Computed values

At the ωB97X-D3(BJ) (ωB97X-V for some structures) level, the metathesis reaction WHBr$_4$ + BH$_3$ → WH$_2$Br$_3$ + BH$_2$Br in the gas phase shows a transition-state entropy at 298 K and 1 bar (relative to the separated reactants, doublet path, step 2 of 2) of -158.4 J/(mol K) and a zero-point contribution to the transition-state enthalpy (relative to the separated reactants, doublet path, step 2 of 2) of 7.4 kJ/mol.
According to ωB97X-D3(BJ) (ωB97X-V for some structures), the formation of Ru(SiCl3)Cl(CO)3 from RuCl2(CO)3 and SiCl2 via gas-phase insertion has an entropy of the singlet transition state for step 2 of 2 relative to the separated reactants at 298 K and 1 bar of -183.4 J/(mol K) and a ΔZPE‡ relative to separated reactants (singlet path, step 2 of 2) of 2.7 kJ mol⁻¹.
At the ωB97X-D3(BJ) level, the metathesis reaction MoOF$_4$ + BCl$_3$ → MoOClF$_3$ + BCl$_2$F in the gas phase shows an entropy of the singlet transition state for step 1 of 2 relative to the separated reactants at 298 K and 1 bar of -166.6 J/(mol K) and a ΔZPE‡ relative to separated reactants (singlet path, step 1 of 2) of 1.3 kJ mol⁻¹.
According to ωB97X-D3(BJ), the metathesis reaction NbF$_5$ + In(CH$_3$)$_3$ → Nb(CH$_3$)F$_4$ + In(CH$_3$)$_2$F in the gas phase has an entropy of the singlet transition state for step 2 of 2 relative to the separated reactants at 298 K and 1 bar of -195.7 J/(mol K) and a ΔZPE‡ relative to separated reactants (singlet path, step 2 of 2) of 7.2 kJ mol⁻¹.
At the ωB97X-D3(BJ) level, the gas-phase formation of Ir(PH$_2$)F$_5$ and HF from IrF$_6$ and PH$_3$ by protonolysis shows a transition-state entropy at 298 K and 1 bar (relative to the separated reactants, quartet path, step 1 of 2) of -96.9 J/(mol K) and a zero-point contribution to the transition-state enthalpy (relative to the separated reactants, quartet path, step 1 of 2) of -0.6 kJ/mol.
According to ωB97X-D3(BJ), the metathesis reaction BBr$_3$ + TiCl$_4$ → BBr$_2$Cl + TiBrCl$_3$ in the gas phase has an entropy of the singlet transition state for step 2 of 2 relative to the separated reactants at 298 K and 1 bar of -162.5 J/(mol K) and a ΔZPE‡ relative to separated reactants (singlet path, step 2 of 2) of 0.9 kJ mol⁻¹.
According to ωB97X-D3(BJ), the gas-phase reaction between Ir(acac)(CO)$_2$ and TiCl$_4$ that forms IrCl(CO)$_2$ and Ti(acac)Cl$_3$ (acac: acetylacetonate) has an entropy of the singlet transition state for step 1 of 2 relative to the separated reactants at 298 K and 1 bar of -176.5 J/(mol K) and a ΔZPE‡ relative to separated reactants (singlet path, step 1 of 2) of 0.0 kJ mol⁻¹.
At the ωB97X-D3(BJ) level, the silyl-transfer reaction RhCl(PF3)2 + SiHCl3 → Rh(SiCl3)(PF3)2 + HCl in the gas phase shows an entropy of the singlet transition state for step 1 of 2 relative to the separated reactants at 298 K and 1 bar of -179.0 J/(mol K) and a ΔZPE‡ relative to separated reactants (singlet path, step 1 of 2) of -2.8 kJ mol⁻¹.
At the ωB97X-D3(BJ) level, the gas-phase ligand exchange Nb(CH3)3F2 + Al(CH3)3 → Nb(CH3)4F + Al(CH3)2F shows an entropy of the singlet transition state for step 2 of 2 relative to the separated reactants at 298 K and 1 bar of -190.8 J/(mol K) and a ΔZPE‡ relative to separated reactants (singlet path, step 2 of 2) of 10.7 kJ mol⁻¹.
At the ωB97X-D3(BJ) level, the gas-phase reaction Ru(C2H5)Cp(CO)2 + C6H5OH → Ru(OC6H5)Cp(CO)2 + C2H6 (second reactant: a molecular model of a phenolic hydroxyl; surface modeled: an oxidised carbon mask, or a resist) shows an entropy of the singlet transition state for step 2 of 2 relative to the separated reactants at 298 K and 1 bar of -169.6 J/(mol K) and a ΔZPE‡ relative to separated reactants (singlet path, step 2 of 2) of -0.2 kJ mol⁻¹.
At the ωB97X-D3(BJ) level, the vapor-phase ligand metathesis of WBr5 with TiCl4 giving WBr4Cl and TiBrCl3 shows a transition-state entropy at 298 K and 1 bar (relative to the separated reactants, doublet path, step 1 of 2) of -172.5 J/(mol K) and a zero-point contribution to the transition-state enthalpy (relative to the separated reactants, doublet path, step 1 of 2) of 1.4 kJ/mol.
At the ωB97X-D3(BJ) level, the gas-phase ligand exchange PtH2(MeCp)(CH3) + AlH3 → PtH3(MeCp) + AlH2(CH3) shows an entropy of the singlet transition state for step 1 of 2 relative to the separated reactants at 298 K and 1 bar of -152.5 J/(mol K) and a ΔZPE‡ relative to separated reactants (singlet path, step 1 of 2) of 6.9 kJ mol⁻¹.
According to ωB97X-D3(BJ), the homogeneous gas reaction NbF$_5$ + GeH$_2$ → Nb(GeH$_2$F)F$_4$ (bond insertion) has an entropy of the singlet transition state for step 2 of 2 relative to the separated reactants at 298 K and 1 bar of -154.9 J/(mol K) and a ΔZPE‡ relative to separated reactants (singlet path, step 2 of 2) of 12.9 kJ mol⁻¹.
According to ωB97X-D3(BJ), the gas-phase oxidative addition RhCl(PF3) + SiHCl3 → RhH(SiCl3)Cl(PF3) has an entropy of the transition state of step 2 in the 2-step triplet path relative to the isolated reactants at 298 K and 1 bar of -161.6 J/(mol K) and a zero-point energy correction to the transition-state enthalpy of step 2 of 2 relative to separated reactants, triplet pathway of -6.3 kJ mol⁻¹.